1. clean InN(10-10), reaction NH3(g) → NH2* + H* (dissociative adsorption; NH2 goes to the In atom and H to the N atom) at two bonded surface atoms (bare In and bare N), 1.61 nm² cell: r2SCAN+rVV10 (remark: not checked against measurements) reactant adsorption energy (negative if bound) -1.47 eV, ΔE_rxn from the separated reactants to the product -2.31 eV
2. second transition state in the aqueous oxidation of the Si-H bond of Si(NH2)3-H (a cluster model of hydrogen-rich nitride or polysilazane) by HO2⁻, 3 further explicit waters, etchant at 1 mol/L, multistep oxidation; at this point: H-O forms, Si-H breaks, O-O breaks and H transfer: B3LYP-D4/C-PCM interatomic distance r(Si-H) for the bond to the departing group 1.640 Å, magnitude of the imaginary vibrational frequency 680 cm^-1
3. hydroxylated anatase TiO2(001), with 4.7 terminal OH per nm², Hf atom (in C8H25HfN4; bonded to 4 N, and to 2 O of the surface) of reacted Hf(NMe2)4 (turned into C8H25HfN4 (with H from the slab, on O and Ti)), coverage 0.78 per nm²: PBEsol ΔSCF on r2SCAN+rVV10 geometries (remark: not checked against measurements; the real surface's full reconstruction is left out; other products may be lower; less sure for a transition metal in a compound) Hf 4f7/2 core-level shift referenced to Hf bound to 4 N in gaseous TDMAH 1.12 eV
4. monoclinic HfO2 [P21/c], interstitial Ag, net spin 0 μB at charge +3 and 1 μB at charge +2: HISS + one-dimensional multiphonon theory with HSE06 coupling (remark: the host also self-traps holes; the repulsion is overstated; such values missed their lab check badly, and real capture can be far faster) direct MPE hole capture cross section at 300 K (initial charge +2) 9.8e-20 cm²